DFT results

rhombohedral RhCo4Ti3 [R-3m] by PET-OMat-S (machine-learned potential) -> average volume per atom 13 Å³/atom
tetragonal Cu2RuV [P4/mmm] by PBEsol -> computed energy gap 0.0 eV
monoclinic SnTi2ZrS8 [C2/m], shear strain of +4.5% between the [010] and [001] directions by r2SCAN -> near-Fermi-level density of states (DOS, window half-width ≈ 0.4 eV) 0.126 states/eV per atom, energy difference ΔE with respect to the unstrained lattice 2.776 meV atom⁻¹, σ_shear 0.899 GPa
tetragonal GdO2 [P42/mnm] by PBEsol -> near-Fermi-level density of states (DOS, window half-width ≈ 0.2 eV) 0.842 states/eV per atom, spin polarisation in the vicinity of the Fermi level 99.92 %, largest atomic spin magnetic moment 6.624 μB, relative energy vs. the C2/m polymorph 374.2 meV atom⁻¹
rhombohedral MoTi3HfC5 [R3m] by HSE06 -> near-Fermi-level density of states (DOS, window half-width ≈ 0.2 eV) 0.158 states/eV per atom
CaZnPH [R-3m] by AM05 -> computed direct band gap 1.965 eV
orthorhombic CTe2 (carbon ditelluride) [Pbcn], biaxial ε∥ = +2.4%, (001) plane by r²SCAN+D3(BJ) (remark: doubtful) -> conduction-band effective mass 0.85 m_0
tetragonal Ti8W [I4/mmm], with the lattice vectors of WMo8 by HSE06 -> near-Fermi-level density of states (DOS, window half-width ≈ 0.2 eV) 1.332 states/eV per atom
51R-carborundum, uniaxial strain ∥ [0001]: +2.4% by r2SCAN -> mean ε_trans -0.164 %
AgPd4Sn [F-43m] by PBEsol (remark: without LO-TO splitting) -> highest Γ-point phonon frequency 318 1/cm
trigonal CuNiRh4 [P3m1] by PBEsol -> average volume per atom 13 Å³/atom
rhombohedral Al4PtCoRh2 [R-3m], biaxial ε∥ = -1%, (0001) plane by HISS -> magnetic moment per atom 0.2 μB/atom